Calculated properties

When CdHgOTe [I2_12_12_1] (m/n superlattice, m = 1, n = 1) is calculated with SevenNet-l3i5 (machine-learned potential) (remark: doubtful: it relaxed to a cell whose proportions differ from the given one's by over 8%), the elastic Debye temperature θ_D is 140.3 K. We ran BLYP on CaPPd2Si [I4mm] and found that its DOS within ~0.4 eV of E_F is 0.426 states/eV per atom.